{"formula": "Y5C", "sg": "I4/m", "xc": "r2SCAN", "maximum local magnetic moment [μ_B]": 0.21, "saturation magnetization [T]": 0.00, "Fermi-level spin polarization magnitude [%]": 0.00, "magnetic energy difference ΔE = E_other − EFM (lowest-energy other order) [meV per magnetic atom]": -22}
{"formula": "HfTi2O5", "sg": "C2/c", "xc": "r2SCAN+U", "remark": "the magnetic order is undecided", "maximum local magnetic moment [μ_B]": 0.67, "saturation magnetization [T]": 0.25, "magnetic energy difference ΔE = E_other − EFM (lowest-energy other order) [meV per magnetic atom]": 0.0}
{"formula": "Ba2MnAlN3", "sg": "P21", "xc": "r2SCAN", "maximum local magnetic moment [μ_B]": 3.55, "saturation magnetization [T]": 0.00, "magnetic energy difference ΔE = E_other − EFM (lowest-energy other order) [meV per magnetic atom]": -186}
{"formula": "cubic perovskite SrCuO3", "xc": "r2SCAN", "remark": "the magnetic order is undecided", "maximum local magnetic moment [μ_B]": 0.12, "saturation magnetization [T]": 0.07, "Fermi-level spin polarization magnitude [%]": 48, "magnetic energy difference ΔE = E_other − EFM (lowest-energy other order) [meV per magnetic atom]": 2}
{"formula": "RuIr2O7", "sg": "P21/c", "xc": "r2SCAN+rVV10", "maximum local magnetic moment [μ_B]": 0.75, "saturation magnetization [T]": 0.00, "Fermi-level spin polarization magnitude [%]": 0.00, "magnetic energy difference ΔE = E_other − EFM (lowest-energy other order) [meV per magnetic atom]": -41}
{"formula": "Fe4CoPd3Al8", "sg": "I4/mmm", "xc": "r2SCAN+rVV10", "maximum local magnetic moment [μ_B]": 2.39, "saturation magnetization [T]": 0.14, "Fermi-level spin polarization magnitude [%]": 7}
{"formula": "ThCr2GeC", "sg": "Cmcm", "xc": "PBEsol", "maximum local magnetic moment [μ_B]": 0.78, "saturation magnetization [T]": 0.00, "Fermi-level spin polarization magnitude [%]": 0.00, "magnetic energy difference ΔE = E_other − EFM (lowest-energy other order) [meV per magnetic atom]": -7}
{"formula": "Ni3ScO6", "sg": "R-3", "xc": "r2SCAN", "remark": "the magnetic order is undecided", "maximum local magnetic moment [μ_B]": 0.85, "saturation magnetization [T]": 0.00, "magnetic energy difference ΔE = E_other − EFM (lowest-energy other order) [meV per magnetic atom]": 0.0}
{"formula": "MnNH", "sg": "P4/nmm", "xc": "r2SCAN+rVV10", "maximum local magnetic moment [μ_B]": 3.56, "saturation magnetization [T]": 0.00, "magnetic energy difference ΔE = E_other − EFM (lowest-energy other order) [meV per magnetic atom]": -666}
{"formula": "CaMnTiN3", "sg": "Pnma", "xc": "r2SCAN+rVV10", "maximum local magnetic moment [μ_B]": 2.65, "saturation magnetization [T]": 0.00, "Fermi-level spin polarization magnitude [%]": 0.00, "magnetic energy difference ΔE = E_other − EFM (lowest-energy other order) [meV per magnetic atom]": -187}
{"formula": "Ba4MnTi3(BO3)8", "sg": "R-3c", "xc": "r2SCAN+rVV10", "remark": "the magnetic order is undecided", "maximum local magnetic moment [μ_B]": 2.50, "saturation magnetization [T]": 0.07, "magnetic energy difference ΔE = E_other − EFM (lowest-energy other order) [meV per magnetic atom]": 0.0}
{"formula": "Mn2Co5Sn", "sg": "Cmmm", "xc": "r2SCAN", "maximum local magnetic moment [μ_B]": 3.45, "saturation magnetization [T]": 1.74, "Fermi-level spin polarization magnitude [%]": 81, "magnetic energy difference ΔE = E_other − EFM (lowest-energy other order) [meV per magnetic atom]": 152}
{"formula": "ZrVZn", "sg": "Pmma", "xc": "r2SCAN", "maximum local magnetic moment [μ_B]": 1.24, "saturation magnetization [T]": 0.00, "Fermi-level spin polarization magnitude [%]": 0.00}
{"formula": "Ti2Nb7WSe16", "sg": "P-6m2", "xc": "r2SCAN+rVV10", "remark": "the magnetic order is undecided", "maximum local magnetic moment [μ_B]": 0.75, "saturation magnetization [T]": 0.03, "Fermi-level spin polarization magnitude [%]": 36, "magnetic energy difference ΔE = E_other − EFM (lowest-energy other order) [meV per magnetic atom]": 3}
{"formula": "BaZr4Si2", "sg": "P4/mmm", "xc": "r2SCAN", "maximum local magnetic moment [μ_B]": 0.43, "saturation magnetization [T]": 0.00, "Fermi-level spin polarization magnitude [%]": 0.00, "magnetic energy difference ΔE = E_other − EFM (lowest-energy other order) [meV per magnetic atom]": -108}
{"formula": "YCo2GaO5", "sg": "P63/mmc", "xc": "r2SCAN", "maximum local magnetic moment [μ_B]": 2.42, "saturation magnetization [T]": 0.00, "magnetic energy difference ΔE = E_other − EFM (lowest-energy other order) [meV per magnetic atom]": -41}